Calculations on Na2S in Pnma with rev-vdW-DF2 (remark: with a line 90% as strong at 204 cm⁻¹) yield a frequency of the strongest Raman line of 95.6 cm⁻¹.
Calculations on Zn4Ga2O7 in P63/mmc, no. 194 with r²SCAN (remark: with a line 71% as strong at 561 cm⁻¹) yield a frequency of the strongest Raman line of 649 cm⁻¹.